Calculated properties

Formula, Symmetry, Theory, Density ρ [g cm⁻³], Formation energy with respect to competing phases [meV atom⁻¹], Electronic density of states at the Fermi level N(EF) [per eV per atom]
Ti3Mo2B4C4, #166, PBEsol, 5.97, 205, 0.03